Simulation summary

GGA-PBE predicts that the (001) surface of Pt (Fm-3m) (17.6 Å film) has a density of states within about 0.2 eV of the Fermi level of 1.840 states/eV per atom.
PBE+D3(BJ) predicts that ZnPbNP (P3m1) has a density of states within about 0.2 eV of the Fermi level of 0.343 states/eV per atom and a mean Fermi velocity of 3.548 10⁵ m/s.
r²SCAN predicts that a B1 TaC(110) slab (slab thickness = 14.1 Å) has a density of states within about 0.2 eV of the Fermi level of 0.356 states/eV per atom.
DFT-LDA gives the (100) surface of CaCu2Si2 (I4/mmm) (8.1 Å film) a density of states within about 0.2 eV of the Fermi level of 0.414 states/eV per atom.